Computed values

When a surface Ta atom (bonded to 5 N, and to Cl of the adsorbate; 0.6 Å below the adsorbate-free surface's top heavy atom; one of 2 alike) beside intact adsorbed AlCl3 on distorted, bare (100) slab of cubic TaN (at a coverage of 0.65/nm²) is calculated with RPBE ΔSCF on r2SCAN+rVV10 geometries (remark: its lab check passed, but had no case like this; the thin slab distorts; the surface is metastable, as it has a lower form; the slab is probably too thin, so it may be 0.4 eV off; its calibration, in a metal, may not carry over), the Ta 4f7/2 core-level binding energy relative to EF (calibrated against one experimental peak) is 23.78 eV.